DFT results

* monoclinic hafnia, interstitial Ta atom (Taᵢ), most stable geometry for each charge state: DD-r2SCAN (remark: not checked against measurements) lowest principal value of the defect elastic dipole, q = -1, Fermi energy at the valence-band maximum (expansion positive) 6.3 eV, middle of the three eigenvalues of the elastic dipole P, charge state q = -1, Fermi level pinned at the VBM, P > 0 for expansion 17.2 eV, P_max(q = -1, E_F = E_VBM), largest eigenvalue of the elastic dipole tensor (positive = expansion) 33.1 eV
* 4H-SiC in P63mc, interstitial N next to interstitial N, in its lowest form at each charge: DD-r2SCAN (remark: not checked against measurements) lowest eigenvalue of the elastic dipole tensor in charge state 0 (positive for lattice expansion) 9.8 eV, intermediate eigenvalue of the elastic dipole tensor in charge state 0 (positive for lattice expansion) 17.9 eV, maximum eigenvalue of the elastic dipole tensor P_ij for q = 0 (positive = expansive) 53.5 eV
* α-aluminum oxide in No. 167, pair made of the O vacancy and a Ca substitutional on Al (VO–CaAl), most stable geometry for each charge state: DD-r2SCAN (remark: not checked against measurements) lowest principal value of the defect elastic dipole, q = +1, Fermi energy at the valence-band maximum (expansion positive) 10.4 eV, middle of the three eigenvalues of the elastic dipole P, charge state q = +1, Fermi level pinned at the VBM, P > 0 for expansion 16.0 eV, P_max(q = +1, E_F = E_VBM), largest eigenvalue of the elastic dipole tensor (positive = expansion) 21.5 eV
* 2H-aluminum nitride, pair made of a Zr substitutional on Al and a B substitutional on Al (ZrAl–BAl), most stable geometry for each charge state: DD-r2SCAN (remark: not checked against measurements) lowest principal value of the defect elastic dipole, q = -1, Fermi energy at the valence-band maximum (expansion positive) -3.9 eV, middle of the three eigenvalues of the elastic dipole P, charge state q = -1, Fermi level pinned at the VBM, P > 0 for expansion 5.9 eV, P_max(q = -1, E_F = E_VBM), largest eigenvalue of the elastic dipole tensor (positive = expansion) 21.0 eV